Relaxed structures from a DFT study of P at the Σ27 (115)[1-10] symmetric tilt grain boundary in fcc Cu

They can include metastable forms and reference structures, such as a clean host or a free molecule. Learned potentials proposed many of the starting structures, and made any amorphous part.

A slab (215 Cu and 1 P atoms), relaxed in r2SCAN with the first 30 atoms held:
216
Lattice="7.5851 0 0 0 13.1378 0 0 0 37.52" pbc="T T F"
Cu 1.266 6.223 17.369
Cu 3.794 6.223 17.369
Cu 6.323 6.223 17.369
Cu 1.266 12.188 17.697
Cu 3.794 12.188 17.697
Cu 6.323 12.188 17.697
Cu 0.002 4.132 17.846
Cu 2.53 4.132 17.846
Cu 5.058 4.132 17.846
Cu 1.266 9.626 17.923
Cu 3.794 9.626 17.923
Cu 6.323 9.626 17.923
Cu 0.002 1.092 18.563
Cu 2.53 1.092 18.563
Cu 5.058 1.092 18.563
Cu 0.002 7.661 18.952
Cu 2.53 7.661 18.952
Cu 5.058 7.661 18.952
Cu 1.266 3.057 19.593
Cu 3.794 3.057 19.593
Cu 6.323 3.057 19.593
Cu 0.002 10.701 19.669
Cu 2.53 10.701 19.669
Cu 5.058 10.701 19.669
Cu 1.266 5.619 19.819
Cu 3.794 5.619 19.819
Cu 6.323 5.619 19.819
Cu 1.266 12.792 20.146
Cu 3.794 12.792 20.146
Cu 6.323 12.792 20.146
Cu 2.512 5.335 6.494
Cu 5.04 5.336 6.495
Cu 7.569 5.336 6.495
Cu 1.251 9.745 7.046
Cu 3.78 9.744 7.046
Cu 6.308 9.745 7.046
Cu 2.515 2.806 7.16
Cu 5.043 2.806 7.161
Cu 7.571 2.806 7.16
Cu 1.255 0.558 7.466
Cu 3.784 0.558 7.466
Cu 6.312 0.558 7.467
Cu 1.25 7.219 7.537
Cu 3.778 7.219 7.537
Cu 6.306 7.219 7.537
Cu 2.514 11.551 8.201
Cu 5.043 11.551 8.201
Cu 7.571 11.551 8.201
Cu 1.249 4.643 8.418
Cu 3.777 4.643 8.418
Cu 6.306 4.643 8.418
Cu 2.516 8.922 8.934
Cu 5.045 8.922 8.934
Cu 7.573 8.922 8.933
Cu 1.248 2.261 9.214
Cu 3.777 2.261 9.215
Cu 6.305 2.261 9.215
Cu 2.515 6.474 9.624
Cu 5.044 6.474 9.623
Cu 7.572 6.474 9.623
Cu 1.251 13.012 9.819
Cu 3.779 13.012 9.818
Cu 6.307 13.012 9.819
Cu 1.256 10.632 10.334
Cu 3.784 10.633 10.333
Cu 6.313 10.633 10.334
Cu 2.516 4 10.491
Cu 5.044 4.001 10.49
Cu 7.572 4 10.491
Cu 1.255 8.224 10.973
Cu 3.784 8.224 10.973
Cu 6.312 8.224 10.973
Cu 2.517 1.517 11.254
Cu 5.046 1.517 11.254
Cu 7.574 1.517 11.254
Cu 1.257 5.775 11.68
Cu 3.786 5.775 11.68
Cu 6.315 5.775 11.68
Cu 2.521 12.274 11.888
Cu 5.049 12.274 11.888
Cu 7.578 12.274 11.888
Cu 2.526 9.914 12.443
Cu 5.054 9.914 12.443
Cu 7.583 9.914 12.444
Cu 1.259 3.222 12.522
Cu 3.787 3.222 12.522
Cu 6.315 3.222 12.522
Cu 2.527 7.495 12.996
Cu 5.055 7.495 12.996
Cu 7.584 7.496 12.997
Cu 1.257 0.788 13.368
Cu 3.786 0.788 13.368
Cu 6.314 0.788 13.368
Cu 0 4.985 13.671
Cu 2.529 4.985 13.67
Cu 5.057 4.985 13.67
Cu 1.263 11.582 14.012
Cu 3.791 11.583 14.014
Cu 6.319 11.583 14.012
Cu 1.267 9.148 14.482
Cu 3.795 9.148 14.483
Cu 6.322 9.148 14.483
Cu 2.526 2.526 14.599
Cu 5.054 2.526 14.599
Cu 7.583 2.526 14.599
Cu 1.269 6.678 14.953
Cu 3.797 6.678 14.953
Cu 6.325 6.678 14.953
Cu 2.523 0.13 15.626
Cu 5.052 0.13 15.627
Cu 7.581 0.13 15.627
Cu 1.265 4.364 15.723
Cu 3.793 4.364 15.723
Cu 6.321 4.363 15.724
Cu 0.001 10.745 16.029
Cu 2.529 10.745 16.031
Cu 5.058 10.745 16.031
Cu 0.006 8.187 16.424
Cu 2.534 8.186 16.426
Cu 5.063 8.186 16.426
Cu 1.262 2.1 16.736
Cu 3.791 2.1 16.737
Cu 6.32 2.1 16.736
Cu 1.263 8.667 20.782
Cu 3.792 8.668 20.779
Cu 6.32 8.667 20.782
Cu 0.006 1.618 21.09
Cu 2.534 1.619 21.091
Cu 5.063 1.619 21.091
Cu 0.001 4.177 21.488
Cu 2.529 4.176 21.485
Cu 5.057 4.177 21.485
Cu 1.267 10.934 21.791
Cu 3.794 10.935 21.796
Cu 6.322 10.933 21.792
Cu 2.526 6.696 21.894
Cu 5.053 6.697 21.894
Cu 7.582 6.698 21.891
Cu 1.27 0.109 22.561
Cu 3.797 0.109 22.559
Cu 6.324 0.109 22.562
Cu 2.528 9.097 22.916
Cu 5.053 9.097 22.916
Cu 7.583 9.097 22.918
Cu 1.266 2.58 23.034
Cu 3.794 2.577 23.034
Cu 6.322 2.579 23.034
Cu 1.263 5.012 23.507
Cu 3.79 5.007 23.51
Cu 6.317 5.012 23.506
Cu 0.001 11.555 23.846
Cu 2.529 11.556 23.852
Cu 5.057 11.556 23.852
Cu 1.258 7.358 24.147
Cu 3.786 7.356 24.143
Cu 6.313 7.357 24.146
Cu 2.527 0.923 24.519
Cu 5.054 0.924 24.519
Cu 7.583 0.927 24.516
Cu 1.263 9.79 24.992
Cu 3.788 9.794 25.001
Cu 6.313 9.789 24.991
Cu 2.524 3.341 25.078
Cu 5.053 3.341 25.078
Cu 7.581 3.344 25.076
Cu 2.522 5.704 25.63
Cu 5.047 5.704 25.629
Cu 7.577 5.705 25.628
Cu 1.258 12.343 25.841
Cu 3.787 12.342 25.845
Cu 6.315 12.343 25.841
Cu 2.517 8.087 26.26
Cu 5.046 8.087 26.261
Cu 7.574 8.083 26.26
Cu 1.257 1.654 26.542
Cu 3.783 1.652 26.541
Cu 6.311 1.654 26.542
Cu 2.516 10.577 27.043
Cu 5.046 10.577 27.042
Cu 7.574 10.56 27.006
Cu 1.257 4.065 27.183
Cu 3.782 4.057 27.197
Cu 6.308 4.066 27.185
Cu 1.252 6.443 27.698
Cu 3.778 6.445 27.695
Cu 6.304 6.445 27.698
Cu 2.514 13.042 27.899
Cu 5.044 13.043 27.899
Cu 7.571 13.055 27.885
Cu 1.246 8.834 28.303
Cu 3.778 8.833 28.29
Cu 6.31 8.835 28.301
Cu 2.511 2.331 28.59
Cu 5.048 2.333 28.59
Cu 7.573 2.365 28.575
Cu 1.233 11.218 29.093
Cu 3.777 11.221 29.137
Cu 6.321 11.217 29.091
Cu 2.515 4.99 29.318
Cu 5.042 4.987 29.315
Cu 7.572 4.995 29.314
Cu 3.776 0.612 29.986
Cu 1.238 0.663 30.01
Cu 6.314 0.666 30.01
Cu 3.788 7.115 30.045
Cu 1.25 7.147 30.052
Cu 6.324 7.149 30.052
Cu 2.53 9.349 30.346
Cu 5.027 9.35 30.346
Cu 7.572 9.427 30.382
Cu 1.25 3.192 30.462
Cu 3.779 3.162 30.462
Cu 6.309 3.191 30.461
P 7.567 12.023 30.95
Cu 2.474 11.877 31.063
Cu 5.08 11.879 31.062

A slab (215 Cu and 1 P atoms), relaxed in r2SCAN with the first 30 atoms held:
216
Lattice="7.5851 0 0 0 13.1378 0 0 0 37.52" pbc="T T F"
Cu 1.266 6.223 17.369
Cu 3.794 6.223 17.369
Cu 6.323 6.223 17.369
Cu 1.266 12.188 17.697
Cu 3.794 12.188 17.697
Cu 6.323 12.188 17.697
Cu 0.002 4.132 17.846
Cu 2.53 4.132 17.846
Cu 5.058 4.132 17.846
Cu 1.266 9.626 17.923
Cu 3.794 9.626 17.923
Cu 6.323 9.626 17.923
Cu 0.002 1.092 18.563
Cu 2.53 1.092 18.563
Cu 5.058 1.092 18.563
Cu 0.002 7.661 18.952
Cu 2.53 7.661 18.952
Cu 5.058 7.661 18.952
Cu 1.266 3.057 19.593
Cu 3.794 3.057 19.593
Cu 6.323 3.057 19.593
Cu 0.002 10.701 19.669
Cu 2.53 10.701 19.669
Cu 5.058 10.701 19.669
Cu 1.266 5.619 19.819
Cu 3.794 5.619 19.819
Cu 6.323 5.619 19.819
Cu 1.266 12.792 20.146
Cu 3.794 12.792 20.146
Cu 6.323 12.792 20.146
Cu 2.512 5.334 6.494
Cu 5.041 5.335 6.494
Cu 7.569 5.334 6.494
Cu 1.251 9.743 7.046
Cu 3.78 9.743 7.046
Cu 6.308 9.743 7.046
Cu 2.514 2.806 7.16
Cu 5.043 2.806 7.16
Cu 7.571 2.806 7.161
Cu 1.255 0.558 7.466
Cu 3.783 0.558 7.465
Cu 6.312 0.558 7.466
Cu 1.25 7.217 7.537
Cu 3.778 7.218 7.537
Cu 6.306 7.218 7.537
Cu 2.514 11.55 8.201
Cu 5.043 11.551 8.201
Cu 7.571 11.55 8.201
Cu 1.249 4.644 8.418
Cu 3.777 4.643 8.418
Cu 6.306 4.643 8.418
Cu 2.516 8.922 8.934
Cu 5.045 8.921 8.934
Cu 7.573 8.921 8.934
Cu 1.248 2.261 9.216
Cu 3.777 2.261 9.215
Cu 6.305 2.261 9.215
Cu 2.515 6.474 9.624
Cu 5.044 6.473 9.624
Cu 7.572 6.474 9.624
Cu 1.25 13.013 9.818
Cu 3.779 13.013 9.817
Cu 6.307 13.012 9.818
Cu 1.256 10.633 10.334
Cu 3.784 10.633 10.333
Cu 6.313 10.633 10.333
Cu 2.516 4.001 10.491
Cu 5.044 4 10.491
Cu 7.572 4.001 10.49
Cu 1.256 8.224 10.974
Cu 3.784 8.224 10.973
Cu 6.312 8.223 10.974
Cu 2.518 1.517 11.254
Cu 5.045 1.517 11.254
Cu 7.573 1.517 11.254
Cu 1.258 5.775 11.681
Cu 3.786 5.774 11.68
Cu 6.314 5.774 11.68
Cu 2.521 12.274 11.888
Cu 5.049 12.274 11.888
Cu 7.577 12.274 11.888
Cu 2.527 9.914 12.442
Cu 5.054 9.914 12.443
Cu 7.582 9.914 12.442
Cu 1.259 3.222 12.521
Cu 3.787 3.222 12.521
Cu 6.316 3.222 12.521
Cu 2.527 7.495 12.996
Cu 5.056 7.495 12.996
Cu 7.584 7.495 12.996
Cu 1.257 0.789 13.367
Cu 3.785 0.788 13.37
Cu 6.314 0.788 13.37
Cu 0 4.985 13.67
Cu 2.529 4.985 13.67
Cu 5.057 4.985 13.67
Cu 1.263 11.582 14.011
Cu 3.791 11.583 14.013
Cu 6.319 11.583 14.013
Cu 1.267 9.147 14.48
Cu 3.795 9.148 14.482
Cu 6.324 9.148 14.482
Cu 2.526 2.527 14.599
Cu 5.054 2.527 14.598
Cu 7.583 2.526 14.599
Cu 1.269 6.678 14.953
Cu 3.798 6.678 14.953
Cu 6.326 6.678 14.953
Cu 2.523 0.129 15.626
Cu 5.052 0.13 15.629
Cu 7.581 0.129 15.625
Cu 1.264 4.364 15.723
Cu 3.793 4.364 15.724
Cu 6.321 4.363 15.724
Cu 0.001 10.745 16.03
Cu 2.529 10.745 16.029
Cu 5.058 10.745 16.03
Cu 0.006 8.187 16.424
Cu 2.534 8.187 16.424
Cu 5.063 8.187 16.425
Cu 1.263 2.1 16.737
Cu 3.791 2.1 16.735
Cu 6.319 2.1 16.735
Cu 1.263 8.668 20.779
Cu 3.792 8.668 20.778
Cu 6.319 8.668 20.778
Cu 0.008 1.618 21.091
Cu 2.534 1.619 21.091
Cu 5.063 1.622 21.097
Cu 0 4.176 21.485
Cu 2.53 4.177 21.485
Cu 5.057 4.176 21.488
Cu 1.265 10.93 21.791
Cu 3.794 10.928 21.792
Cu 6.322 10.929 21.791
Cu 2.523 6.698 21.89
Cu 5.051 6.697 21.894
Cu 7.579 6.698 21.888
Cu 1.269 0.107 22.561
Cu 3.799 0.106 22.559
Cu 6.324 0.107 22.558
Cu 2.526 9.092 22.916
Cu 5.053 9.09 22.918
Cu 7.581 9.092 22.915
Cu 1.267 2.58 23.035
Cu 3.793 2.579 23.04
Cu 6.326 2.58 23.04
Cu 1.26 5.015 23.5
Cu 3.788 5.013 23.508
Cu 6.318 5.013 23.507
Cu 2.529 11.551 23.844
Cu 5.057 11.551 23.84
Cu 7.584 11.551 23.844
Cu 1.254 7.356 24.149
Cu 3.783 7.355 24.151
Cu 6.312 7.355 24.151
Cu 2.531 0.924 24.512
Cu 5.056 0.926 24.518
Cu 7.581 0.924 24.511
Cu 1.258 9.789 24.993
Cu 3.788 9.786 24.993
Cu 6.314 9.786 24.992
Cu 2.524 3.345 25.078
Cu 5.054 3.347 25.074
Cu 7.583 3.345 25.077
Cu 2.52 5.707 25.632
Cu 5.048 5.709 25.632
Cu 7.577 5.707 25.632
Cu 1.259 12.344 25.833
Cu 3.786 12.346 25.828
Cu 6.316 12.345 25.829
Cu 2.518 8.086 26.264
Cu 5.045 8.08 26.273
Cu 7.572 8.086 26.264
Cu 1.256 1.649 26.516
Cu 3.784 1.661 26.547
Cu 6.313 1.66 26.547
Cu 2.519 10.573 27.021
Cu 5.045 10.573 27.021
Cu 7.571 10.575 27.021
Cu 1.254 4.076 27.169
Cu 3.785 4.066 27.18
Cu 6.31 4.067 27.18
Cu 3.77 6.432 27.716
Cu 6.311 6.432 27.719
Cu 1.249 6.456 27.704
Cu 2.511 13.05 27.894
Cu 5.044 13.046 27.868
Cu 7.575 13.05 27.893
Cu 3.78 8.832 28.298
Cu 6.309 8.831 28.298
Cu 1.251 8.852 28.294
Cu 2.508 2.356 28.559
Cu 5.045 2.367 28.605
Cu 7.582 2.355 28.559
Cu 1.249 11.232 29.094
Cu 3.78 11.215 29.094
Cu 6.304 11.215 29.093
Cu 5.044 4.939 29.324
Cu 2.508 4.974 29.342
Cu 7.583 4.975 29.342
Cu 3.802 0.609 29.954
Cu 6.283 0.611 29.954
Cu 1.25 0.726 30.036
Cu 3.792 7.126 30.047
Cu 6.309 7.126 30.049
Cu 1.256 7.163 30.041
P 1.253 3.217 30.381
Cu 2.519 9.385 30.352
Cu 5.045 9.37 30.353
Cu 7.57 9.383 30.351
Cu 3.746 3.127 30.509
Cu 6.346 3.128 30.508
Cu 2.507 11.921 31.012
Cu 5.042 11.87 31.035
Cu 7.575 11.919 31.012

A slab (216 Cu and 1 P atoms), relaxed in r2SCAN with the first 30 atoms held:
217
Lattice="7.5851 0 0 0 13.1378 0 0 0 37.52" pbc="T T F"
Cu 1.266 6.223 17.369
Cu 3.794 6.223 17.369
Cu 6.323 6.223 17.369
Cu 1.266 12.188 17.697
Cu 3.794 12.188 17.697
Cu 6.323 12.188 17.697
Cu 0.002 4.132 17.846
Cu 2.53 4.132 17.846
Cu 5.058 4.132 17.846
Cu 1.266 9.626 17.923
Cu 3.794 9.626 17.923
Cu 6.323 9.626 17.923
Cu 0.002 1.092 18.563
Cu 2.53 1.092 18.563
Cu 5.058 1.092 18.563
Cu 0.002 7.661 18.952
Cu 2.53 7.661 18.952
Cu 5.058 7.661 18.952
Cu 1.266 3.057 19.593
Cu 3.794 3.057 19.593
Cu 6.323 3.057 19.593
Cu 0.002 10.701 19.669
Cu 2.53 10.701 19.669
Cu 5.058 10.701 19.669
Cu 1.266 5.619 19.819
Cu 3.794 5.619 19.819
Cu 6.323 5.619 19.819
Cu 1.266 12.792 20.146
Cu 3.794 12.792 20.146
Cu 6.323 12.792 20.146
Cu 2.512 5.335 6.494
Cu 5.04 5.334 6.494
Cu 7.569 5.335 6.494
Cu 1.251 9.743 7.045
Cu 3.78 9.742 7.046
Cu 6.308 9.742 7.045
Cu 2.514 2.805 7.159
Cu 5.043 2.805 7.16
Cu 7.571 2.805 7.159
Cu 1.255 0.557 7.465
Cu 3.783 0.558 7.465
Cu 6.312 0.558 7.465
Cu 1.25 7.217 7.537
Cu 3.778 7.217 7.537
Cu 6.306 7.217 7.537
Cu 2.514 11.55 8.201
Cu 5.043 11.55 8.2
Cu 7.571 11.55 8.201
Cu 1.249 4.642 8.417
Cu 3.777 4.642 8.418
Cu 6.306 4.642 8.418
Cu 2.516 8.921 8.933
Cu 5.045 8.921 8.934
Cu 7.573 8.921 8.933
Cu 1.248 2.26 9.213
Cu 3.777 2.261 9.214
Cu 6.305 2.26 9.214
Cu 2.515 6.473 9.624
Cu 5.044 6.473 9.624
Cu 7.572 6.473 9.624
Cu 1.25 13.012 9.817
Cu 3.779 13.012 9.817
Cu 6.307 13.012 9.817
Cu 1.256 10.632 10.333
Cu 3.784 10.632 10.333
Cu 6.313 10.632 10.333
Cu 2.515 3.999 10.49
Cu 5.044 4 10.49
Cu 7.573 3.999 10.49
Cu 1.256 8.223 10.973
Cu 3.784 8.223 10.973
Cu 6.312 8.223 10.973
Cu 2.517 1.516 11.253
Cu 5.045 1.516 11.253
Cu 7.574 1.517 11.253
Cu 1.258 5.774 11.68
Cu 3.786 5.773 11.681
Cu 6.314 5.774 11.68
Cu 2.521 12.274 11.887
Cu 5.05 12.273 11.886
Cu 7.578 12.274 11.887
Cu 2.526 9.913 12.442
Cu 5.054 9.913 12.442
Cu 7.583 9.914 12.442
Cu 1.259 3.221 12.522
Cu 3.788 3.221 12.521
Cu 6.316 3.221 12.521
Cu 2.527 7.495 12.996
Cu 5.055 7.495 12.996
Cu 7.584 7.495 12.996
Cu 1.257 0.788 13.368
Cu 3.786 0.788 13.367
Cu 6.314 0.788 13.367
Cu 0 4.984 13.67
Cu 2.528 4.984 13.67
Cu 5.057 4.984 13.671
Cu 1.263 11.582 14.011
Cu 3.792 11.582 14.011
Cu 6.32 11.582 14.011
Cu 1.267 9.148 14.482
Cu 3.796 9.147 14.482
Cu 6.323 9.147 14.482
Cu 2.527 2.526 14.599
Cu 5.055 2.526 14.599
Cu 7.582 2.526 14.599
Cu 1.269 6.678 14.954
Cu 3.797 6.677 14.953
Cu 6.326 6.677 14.953
Cu 2.524 0.129 15.626
Cu 5.053 0.129 15.626
Cu 7.581 0.129 15.625
Cu 1.265 4.363 15.724
Cu 3.793 4.363 15.724
Cu 6.322 4.363 15.724
Cu 0.001 10.745 16.029
Cu 2.53 10.745 16.029
Cu 5.058 10.745 16.03
Cu 0.006 8.187 16.425
Cu 2.534 8.187 16.425
Cu 5.063 8.186 16.425
Cu 1.263 2.099 16.735
Cu 3.791 2.1 16.738
Cu 6.32 2.101 16.738
Cu 1.263 8.664 20.784
Cu 3.792 8.664 20.785
Cu 6.319 8.664 20.785
Cu 0.005 1.615 21.088
Cu 2.535 1.615 21.087
Cu 5.062 1.617 21.087
Cu 0.001 4.184 21.487
Cu 2.528 4.184 21.487
Cu 5.057 4.185 21.493
Cu 1.265 10.924 21.787
Cu 3.794 10.923 21.789
Cu 6.32 10.924 21.788
Cu 2.524 6.706 21.903
Cu 5.052 6.706 21.907
Cu 7.581 6.706 21.903
Cu 1.268 0.101 22.556
Cu 3.799 0.097 22.553
Cu 6.322 0.099 22.552
Cu 2.526 9.095 22.93
Cu 5.054 9.094 22.934
Cu 7.582 9.095 22.931
Cu 1.266 2.58 23.018
Cu 3.794 2.579 23.02
Cu 6.323 2.58 23.018
Cu 1.262 5.036 23.507
Cu 3.788 5.033 23.51
Cu 6.322 5.033 23.511
Cu 2.527 11.54 23.837
Cu 5.056 11.535 23.84
Cu 7.583 11.539 23.837
Cu 1.256 7.377 24.189
Cu 3.783 7.375 24.192
Cu 6.315 7.375 24.192
Cu 2.529 0.918 24.501
Cu 5.055 0.913 24.5
Cu 7.579 0.917 24.501
Cu 0.001 3.358 25.032
Cu 2.522 3.358 25.032
Cu 5.053 3.355 25.031
Cu 1.257 9.791 25.027
Cu 3.783 9.79 25.029
Cu 6.317 9.79 25.029
Cu 5.048 5.732 25.644
Cu 2.518 5.731 25.655
Cu 7.579 5.732 25.656
Cu 1.257 12.326 25.823
Cu 3.785 12.322 25.825
Cu 6.313 12.323 25.825
Cu 2.514 8.107 26.346
Cu 5.045 8.11 26.336
Cu 7.577 8.106 26.346
Cu 1.255 1.657 26.495
Cu 3.784 1.662 26.5
Cu 6.311 1.662 26.502
Cu 1.253 4.059 27.122
Cu 3.779 4.061 27.103
Cu 6.313 4.06 27.103
Cu 2.513 10.568 27.072
Cu 5.043 10.557 27.079
Cu 7.573 10.568 27.074
Cu 1.251 6.445 27.766
Cu 3.78 6.448 27.757
Cu 6.307 6.448 27.756
Cu 5.042 13.072 27.844
Cu 2.512 13.072 27.852
Cu 7.573 13.073 27.852
Cu 3.756 8.844 28.434
Cu 6.322 8.845 28.434
Cu 1.247 8.852 28.437
Cu 2.507 2.354 28.55
Cu 5.044 2.357 28.54
Cu 7.579 2.354 28.547
Cu 1.246 11.329 29.114
Cu 3.776 11.315 29.112
Cu 6.302 11.315 29.112
Cu 2.592 4.801 29.195
Cu 5.042 4.783 29.191
Cu 7.492 4.799 29.193
Cu 5.039 7.197 29.769
Cu 3.775 0.66 29.935
Cu 6.301 0.661 29.938
Cu 2.526 7.198 29.906
Cu 7.55 7.198 29.906
Cu 1.247 0.735 29.983
Cu 2.509 9.628 30.434
Cu 5.038 9.591 30.423
Cu 7.566 9.629 30.433
Cu 3.792 3.052 30.507
Cu 6.293 3.055 30.507
Cu 1.249 3.206 30.547
P 1.244 5.545 30.894
Cu 2.503 12.03 31.07
Cu 5.037 11.998 31.071
Cu 7.571 12.03 31.07

A slab (215 Cu and 1 P atoms), relaxed in r2SCAN with the first 30 atoms held:
216
Lattice="7.5851 0 0 0 13.1378 0 0 0 37.52" pbc="T T F"
Cu 1.266 6.223 17.369
Cu 3.794 6.223 17.369
Cu 6.323 6.223 17.369
Cu 1.266 12.188 17.697
Cu 3.794 12.188 17.697
Cu 6.323 12.188 17.697
Cu 0.002 4.132 17.846
Cu 2.53 4.132 17.846
Cu 5.058 4.132 17.846
Cu 1.266 9.626 17.923
Cu 3.794 9.626 17.923
Cu 6.323 9.626 17.923
Cu 0.002 1.092 18.563
Cu 2.53 1.092 18.563
Cu 5.058 1.092 18.563
Cu 0.002 7.661 18.952
Cu 2.53 7.661 18.952
Cu 5.058 7.661 18.952
Cu 1.266 3.057 19.593
Cu 3.794 3.057 19.593
Cu 6.323 3.057 19.593
Cu 0.002 10.701 19.669
Cu 2.53 10.701 19.669
Cu 5.058 10.701 19.669
Cu 1.266 5.619 19.819
Cu 3.794 5.619 19.819
Cu 6.323 5.619 19.819
Cu 1.266 12.792 20.146
Cu 3.794 12.792 20.146
Cu 6.323 12.792 20.146
Cu 2.513 5.333 6.493
Cu 5.041 5.334 6.494
Cu 7.569 5.334 6.493
Cu 1.251 9.741 7.047
Cu 3.78 9.742 7.047
Cu 6.308 9.742 7.046
Cu 2.515 2.804 7.159
Cu 5.043 2.805 7.16
Cu 7.572 2.804 7.159
Cu 1.255 0.557 7.465
Cu 3.784 0.557 7.465
Cu 6.312 0.557 7.465
Cu 1.25 7.216 7.537
Cu 3.778 7.217 7.537
Cu 6.307 7.217 7.537
Cu 2.515 11.549 8.2
Cu 5.043 11.549 8.201
Cu 7.572 11.549 8.2
Cu 1.249 4.641 8.417
Cu 3.777 4.641 8.417
Cu 6.306 4.641 8.417
Cu 2.517 8.919 8.934
Cu 5.045 8.919 8.934
Cu 7.573 8.919 8.934
Cu 1.249 2.26 9.214
Cu 3.777 2.26 9.214
Cu 6.306 2.26 9.214
Cu 2.516 6.471 9.624
Cu 5.044 6.472 9.623
Cu 7.573 6.471 9.624
Cu 1.25 13.011 9.817
Cu 3.779 13.011 9.817
Cu 6.307 13.011 9.817
Cu 1.257 10.631 10.333
Cu 3.785 10.631 10.333
Cu 6.313 10.631 10.333
Cu 2.516 3.999 10.489
Cu 5.044 3.999 10.49
Cu 7.573 3.999 10.489
Cu 1.256 8.222 10.973
Cu 3.784 8.222 10.974
Cu 6.312 8.222 10.974
Cu 2.517 1.516 11.253
Cu 5.046 1.516 11.253
Cu 7.574 1.516 11.253
Cu 1.258 5.773 11.681
Cu 3.787 5.773 11.68
Cu 6.315 5.773 11.68
Cu 2.522 12.273 11.887
Cu 5.05 12.273 11.887
Cu 7.578 12.273 11.887
Cu 2.526 9.913 12.441
Cu 5.055 9.912 12.441
Cu 7.583 9.913 12.441
Cu 1.259 3.221 12.521
Cu 3.787 3.221 12.521
Cu 6.316 3.221 12.52
Cu 2.527 7.494 12.996
Cu 5.056 7.494 12.997
Cu 7.584 7.494 12.996
Cu 1.257 0.787 13.367
Cu 3.785 0.787 13.367
Cu 6.314 0.787 13.367
Cu 0 4.984 13.67
Cu 2.529 4.984 13.67
Cu 5.057 4.983 13.671
Cu 1.264 11.582 14.01
Cu 3.792 11.581 14.011
Cu 6.32 11.581 14.011
Cu 1.267 9.147 14.481
Cu 3.795 9.147 14.48
Cu 6.324 9.147 14.48
Cu 2.526 2.525 14.599
Cu 5.055 2.526 14.598
Cu 7.583 2.526 14.599
Cu 1.269 6.677 14.953
Cu 3.797 6.677 14.953
Cu 6.326 6.677 14.953
Cu 2.524 0.129 15.626
Cu 5.053 0.129 15.624
Cu 7.581 0.129 15.625
Cu 1.265 4.363 15.723
Cu 3.793 4.363 15.724
Cu 6.322 4.363 15.724
Cu 0.001 10.745 16.029
Cu 2.529 10.745 16.029
Cu 5.058 10.745 16.03
Cu 0.006 8.187 16.424
Cu 2.535 8.187 16.424
Cu 5.063 8.187 16.424
Cu 1.263 2.099 16.736
Cu 3.792 2.1 16.736
Cu 6.32 2.1 16.737
Cu 1.263 8.671 20.777
Cu 3.791 8.669 20.779
Cu 6.321 8.669 20.779
Cu 0.005 1.619 21.092
Cu 2.535 1.619 21.091
Cu 5.063 1.617 21.092
Cu 0.001 4.176 21.486
Cu 2.529 4.177 21.486
Cu 5.057 4.177 21.489
Cu 1.266 10.933 21.79
Cu 3.793 10.932 21.792
Cu 6.323 10.932 21.792
Cu 2.523 6.696 21.888
Cu 5.052 6.697 21.878
Cu 7.581 6.696 21.887
Cu 1.268 0.109 22.561
Cu 3.796 0.109 22.564
Cu 6.325 0.109 22.564
Cu 2.525 9.093 22.914
Cu 5.055 9.093 22.915
Cu 7.584 9.094 22.914
Cu 1.265 2.58 23.035
Cu 3.794 2.58 23.036
Cu 6.322 2.581 23.036
Cu 1.263 5.013 23.508
Cu 3.789 5.011 23.509
Cu 6.323 5.011 23.507
Cu 0 11.553 23.845
Cu 2.526 11.554 23.845
Cu 5.056 11.553 23.845
Cu 3.785 7.35 24.137
Cu 6.315 7.35 24.136
Cu 1.257 7.355 24.146
Cu -0.001 0.93 24.519
Cu 2.524 0.932 24.519
Cu 5.054 0.929 24.518
Cu 1.259 9.789 24.993
Cu 3.786 9.789 24.986
Cu 6.316 9.79 24.986
Cu 5.053 3.343 25.078
Cu 7.583 3.35 25.077
Cu 2.525 3.351 25.075
Cu 5.051 5.699 25.624
Cu 0.004 5.711 25.651
Cu 2.512 5.71 25.652
Cu 1.257 12.35 25.833
Cu 3.783 12.348 25.829
Cu 6.315 12.351 25.828
Cu 5.048 8.08 26.243
Cu 2.523 8.082 26.252
Cu 7.572 8.084 26.251
Cu 1.256 1.667 26.542
Cu 3.783 1.654 26.544
Cu 6.313 1.657 26.544
Cu 2.516 10.571 27.017
Cu 5.045 10.58 27.009
Cu 7.575 10.573 27.016
Cu 1.252 4.078 27.197
Cu 3.782 4.061 27.188
Cu 6.314 4.061 27.192
Cu 3.803 6.436 27.697
Cu 6.299 6.435 27.695
Cu 1.26 6.469 27.781
Cu 2.514 13.048 27.886
Cu 5.043 13.032 27.892
Cu 7.57 13.048 27.887
Cu 1.249 8.833 28.285
Cu 3.794 8.829 28.277
Cu 6.288 8.83 28.275
Cu 2.516 2.35 28.591
Cu 5.045 2.339 28.583
Cu 7.575 2.355 28.589
Cu 1.245 11.21 29.088
Cu 3.769 11.197 29.092
Cu 6.307 11.196 29.092
Cu 2.523 4.927 29.314
Cu 5.043 4.975 29.323
Cu 7.571 4.952 29.334
Cu 1.247 0.611 29.973
Cu 3.779 0.625 29.98
Cu 6.303 0.625 29.981
Cu 3.695 7.111 30.064
Cu 6.333 7.112 30.067
P 1.218 7.24 30.059
Cu 5.03 9.358 30.341
Cu 2.51 9.37 30.351
Cu 7.552 9.365 30.35
Cu 1.252 3.111 30.494
Cu 3.789 3.147 30.481
Cu 6.302 3.152 30.479
Cu 2.511 11.869 31.021
Cu 5.038 11.868 31.019
Cu 7.567 11.866 31.02
